Simulation summary

## Sn-substituted Pca2₁ Hf₀.₅Zr₀.₅O₂, 6.25% of cation sites, in-plane lattice fixed to the polar phase's (111) plane at -2% biaxial strain, most stable orientation of this phase, one Hf₁₅Zr₁₅Sn₂O₆₄ special quasirandom structure
DFT-LDA results
remark: not checked against measurements
energy relative to the polar orthorhombic Pca2_1 film: -0.4 meV per formula unit

## fluorinated α-Al2O3(0001), with 15.3 bridging F per nm², then modified (O replaced by 2 F: 0.7 per nm²), recoil ejection of F from the surface, kick along the outward normal to the F atom, which has 1 F-Al bond to the surface and is outermost, 1.37 nm² cell at 0 K, one trajectory after a recoil of 8.38 eV
r2SCAN molecular dynamics results
height gained by the fluorine atom after 6.11 fs: 0.53 Å
height gained by the fluorine atom after 13.46 fs: 1.06 Å
height gained by the fluorine atom after 21.12 fs: 1.50 Å
height gained by the fluorine atom after 32.84 fs: 2.03 Å
height gained by the fluorine atom after 47.78 fs: 2.56 Å
height gained by the fluorine atom after 65.56 fs: 3.07 Å

## amorphous In-Ga-Zn oxide (In:Ga:Zn = 5:1:6), In atom (bonded to 5 O; to 6 O without the defect; 2.58 Å from the defect) at an O vacancy (charge +2; the missing O was bonded to 2 In and 2 Zn; nearest metals Zn at 2.1 Å, In at 2.2 Å, In at 2.6 Å, Zn at 2.8 Å and Zn at 3.1 Å)
LAK on r2SCAN geometries results
remark: such values missed their lab check, which had only other elements; a learned potential made the glass
¹¹⁵In NMR quadrupolar coupling parameter C_Q: 229 MHz

## OOH adsorbed on Mo(110) precovered with 2.3 (EtCp) per nm², 1.75 nm² cell
RPBE//rev-vdW-DF2 results
remark: the same calculation in rev-vdW-DF2 missed its lab check on clean surfaces; includes a transfer of charge that depends on the cell, and is probably overstated; an adsorbed state may be short-lived; only a state on top of the layer, and a chemisorbed one may have been missed
formation energy referenced to gas-phase H₂O and H₂: 4.67 eV